DFT results

Compound  Symmetry  Functional  Remark  Mean atomic volume [Å^3/atom]
Ca3GeN3  R-3, rhombohedral  DFT-PBEsol  -  15.9
SrCaAl4Po8  P422, tetragonal  PET-MAD-S 1.6 (machine-learned potential)  -  35.4
Ca3In4O9  R32, rhombohedral  DFT-HSE06  -  13.8
K2NaIrBr6  C2/m, monoclinic  PET-MAD-S 1.6 (machine-learned potential)  -  32.5
BaSrGa6In2  P4mm, tetragonal  DFT-r2SCAN  -  23.9
Rb2CdSbH  P2_1/m, monoclinic  DFT-HSE06  -  35.3
FeBi2HfO6  P2_1/c, monoclinic  DFT-PBEsol  -  12.9
BaPdIn  C2/m, monoclinic  PET-OMat-S (machine-learned potential)  -  30.5
BaSrAu2As2  I-4m2, tetragonal  DFT-PBEsol  doubtful: it relaxed to a cell whose proportions differ from the given one's by over 8%  25.7
ordered FeGa0.2Al0.8  P4/mmm, tetragonal  MACE-MPA-0 (machine-learned potential)  -  11.8
Ba2AuO2Br  R-3m  DFT-HSE06  -  27.2
Pt8Pd  I4/mmm, tetragonal  DFT-r2SCAN  -  15.2
Bi5Sb3S12  Pm  HSE06+D3  -  24.9
Ta4Pt4Al3In  P-43m, cubic  DFT-PBEsol  -  18.5
In4GaB3Sb8  P3m1, trigonal  PET-OMAD-S (machine-learned potential)  -  26.8
TiNi2Al5  I4/mmm, tetragonal  PET-OMat-S (machine-learned potential)  -  13.9
ScInO  R-3m, rhombohedral  MACE-MPA-0 (machine-learned potential)  -  18.6
HfZrTi6Mn4  I4/mmm, tetragonal  PET-OMat-S (machine-learned potential)  -  15.5
Sc3TiCo16Au4  P-43m, cubic  DFT-r2SCAN  doubtful  13.2
MoRu3Al2  Cmmm, orthorhombic  MACE-MPA-0 (machine-learned potential)  -  14.1
IrNi  I41/amd  PET-OMat-S (machine-learned potential)  -  12.7
In2Ga3AsSb4  Imm2, orthorhombic  DFT-r2SCAN  -  30.0
ScTa8  I4/mmm, tetragonal  DFT-HSE06  -  18.7
LaRuIrGa2  I-4m2  DFT-PBEsol  -  18.4